DFT results

Within r²SCAN ΔSCF on r²SCAN+rVV10 geometries, a surface Al atom (bonded to 9 Al, and to Si of the adsorbate; 0.2 Å above the adsorbate-free surface's top heavy atom) beside the adsorbed product of the step SiH3(NiPr2) → SiH3* + NiPr2* on bare (111)-oriented aluminum surface (coverage 0.91 per nm²) (remark: its lab check passed, but had no case like this; the product may have lower forms) is found to have an Al 2p3/2 binding energy (referenced to the Fermi level, calibrated to one measured line) of 72.50 eV, a XPS chemical shift of Al 2p3/2 from the substrate component of -0.15 eV, an Al 2p3/2 CLS in the initial-state approximation, relative to the substrate peak of -0.18 eV and a screening component of the substrate-referenced aluminum 2p3/2 binding-energy shift of 0.03 eV.
An Al atom (in CH3AlClO3; bonded to C and Cl, and to 2 O of the surface) of the adsorbed product of the step O-AlMeCl* + O3 → O-AlCl(CH2-OOOH)* (earlier: AlMe2Cl monomer binds at O-H and loses Me as CH4) on (101)-oriented α-cristobalite SiO$_{2}$ with a single-silanol surface concentration of 4.9 × 10¹⁴ cm⁻² (coverage 0.61 per nm²) was studied in HSE06 ΔSCF on r²SCAN+rVV10 geometries (remark: its lab check passed, but had no case like this; its calibration, in a metal, may not carry over; the product may have lower forms), where its Al 2p3/2 binding energy (referenced to the vacuum level of the adsorbate-free surface, calibrated to one measured line) equals 80.21 eV.
A surface Al atom (bonded to 3 N, and to Cl of the adsorbate; 1.9 Å below the adsorbate-free surface's top heavy atom) beside reacted SiH2Cl2 (split into ClH2Si (on Al and F) and Cl (on Al)) on (0001) surface of AlN with three fluorine atoms for every four outermost aluminum atoms (coverage 1.00 per nm²) was studied in r²SCAN ΔSCF on r²SCAN+rVV10 geometries (remark: its lab check passed, but had no case like this; the slab has an unscreened polarization field; the slab's own field lowers the top's lines by roughly 0.55 eV against the substrate's; its calibration, in a metal, may not carry over; other products may be lower), where its Al 2p3/2 binding energy (referenced to the vacuum level of the adsorbate-free surface, calibrated to one measured line) equals 80.54 eV.
Within PBEsol ΔSCF on r²SCAN+rVV10 geometries, an Al atom (bonded to 3 Cl, and to O of the surface) of intact adsorbed AlCl3 on amorphous Si$_{2}$N$_{2}$O surface bearing 1.7 NH$_{2}$, 3.4 OH and 3.4 NH nm⁻² (coverage 0.85 per nm²) (remark: its lab check passed, but had no case like this; one small patch, and a learned potential made the glass; the surface is metastable, as it has a lower form; its calibration, in a metal, may not carry over; a bond of the surface opens) is found to have an Al 2p3/2 binding energy (referenced to the vacuum level of the adsorbate-free surface, calibrated to one measured line) of 78.80 eV.
Within PBEsol ΔSCF on r²SCAN+rVV10 geometries, an Al atom (in CH3Al; bonded to C, and to N of the surface) of the adsorbed product of the step AlMe2* → AlMe* + Me* (earlier: AlMe3 monomer dissociates at its bond to Me) on pristine TiN(100) (coverage 0.86 per nm²) (remark: its lab check passed, but had no case like this; the program warned about the relaxation's electronic state; its calibration, in a metal, may not carry over; the product may have lower forms) is found to have an Al 2p3/2 binding energy (referenced to the Fermi level, calibrated to one measured line) of 72.43 eV.
An Al atom (in C4H10AlO; bonded to O and C, and to 2 Ge of the surface) of the adsorbed product of the step AlMe2(OiPr) → AlMe(OiPr)* + Me* on clean (100) surface of germanium with p(2×2) ordering of buckled dimers (coverage 0.78 per nm²) was studied in PBEsol ΔSCF on r²SCAN+rVV10 geometries (remark: its lab check passed, but had no case like this; its calibration, in a metal, may not carry over; the product may have lower forms), where its Al 2p3/2 binding energy (referenced to the vacuum level of the adsorbate-free surface, calibrated to one measured line) equals 78.51 eV.
A surface Al atom (bonded to 5 O; 2.4 Å below the adsorbate-free surface's top heavy atom) beside intact adsorbed MeOH on bare amorphous Al2O3 (coverage 0.90 per nm²) was studied in HSE06 ΔSCF on r²SCAN+rVV10 geometries (remark: one small patch, and a learned potential made the glass; its calibration, in a metal, may not carry over; at best metastable, as a reacted form is lower), where its Al 2p3/2 binding energy (referenced to the vacuum level of the adsorbate-free surface, calibrated to one measured line) equals 80.25 eV.